formula; space group; method; remark; energy of mixing from SiSbTe3 and SiSbSe3 in the R-3 structure [meV/atom]
triclinic ordered SiSbTe2.5Se0.5; P1; r²SCAN; doubtful: it includes the strain energy of another functional's geometry; 3.000